DFT results

Q: What does r²SCAN give for PbMgCd2TeSSe2 (space group P1)?
A: The mean electron effective mass is 0.31 m_e.

Q: What does r²SCAN give for SnCaSrO4 (space group Pmc21, no. 26)?
A: The mean electron effective mass is 0.38 m_e.

Q: What does LDA give for PbAg2GeS2Se2 (space group C2, no. 5)?
A: The mean electron effective mass is 0.41 m_e.

Task: estimate the TASK result for Ba3NF3 (space group Pm-3m, no. 221).
Answer: mean electron effective mass 0.54 m_e

Q: What does EV93 give for Ag2SrBaPAs (space group Imm2, no. 44)?
A: The mean electron effective mass is 0.06 m_e.

Task: estimate the GAM result for ScYSrTe4 (space group P2/m, no. 10).
Answer: mean electron effective mass 0.47 m_e

Q: What does r²SCAN give for Rb5CuSbAs (space group R3m)?
A: The mean electron effective mass is 0.22 m_e.

Task: estimate the WC result for Al4PAs2Sb (space group P-4m2, no. 115).
Answer: mean electron effective mass 0.29 m_e

Q: What does PBEsol+D3 give for BiSrBaF (space group P4/nmm, no. 129)?
A: The mean electron effective mass is 0.51 m_e.

Task: estimate the PBEsol+D3(BJ) result for Ag2NaCsSe2 (space group P-3m1, no. 164) (remark: doubtful: the gap is so narrow that the bands may be inverted).
Answer: mean electron effective mass 0.05 m_e

Q: What does LDA give for Al2PbSi2O8 (space group P-3, no. 147)?
A: The mean electron effective mass is 0.61 m_e.

Task: estimate the mBEEF result for Sn2BO3Br (space group P321, no. 150).
Answer: mean electron effective mass 0.82 m_e

Q: What does r²SCAN give for LuGaSe2 (space group R-3m)?
A: The mean electron effective mass is 0.54 m_e.

Task: estimate the GGA-PBEsol result for BiAlZnTe (space group R3m, no. 160) (remark: doubtful: the gap is so narrow that the bands may be inverted).
Answer: mean electron effective mass 0.02 m_e

Q: What does LDA give for PtZrGe (space group F-43m, no. 216)?
A: The mean electron effective mass is 1.10 m_e.

Task: estimate the vdW-DF3-opt2 result for NbNaO2 (space group R3m, no. 160).
Answer: mean electron effective mass 0.99 m_e

Task: estimate the r²SCAN result for WCa2O5 (space group C2/c, no. 15).
Answer: mean electron effective mass 1.09 m_e

Q: What does r²SCAN give for LiK2Cs3Sb2 (space group R-3m, no. 166)?
A: The mean electron effective mass is 0.21 m_e.

Task: estimate the GGA-PBEsol result for ZnCa3N2O (space group P4/mmm, no. 123).
Answer: mean electron effective mass 1.02 m_e

Q: What does GGA-PBEsol give for HgSbO2I (space group P21/m)?
A: The mean electron effective mass is 1.18 m_e.

Task: estimate the GGA-PBEsol result for SnSr4Te5 (space group R-3m, no. 166).
Answer: mean electron effective mass 0.25 m_e

Q: What does r²SCAN give for Cu2YLaO4 (space group P-3m1, no. 164) (1 + 1 superlattice)?
A: The mean electron effective mass is 0.87 m_e.

Q: What does r²SCAN give for TlPbKBr6 (space group P312, no. 149)?
A: The mean electron effective mass is 0.95 m_e.

Q: What does r²SCAN give for AuRbCs2C4N4 (space group Cc, no. 9)?
A: The mean electron effective mass is 1.98 m_e.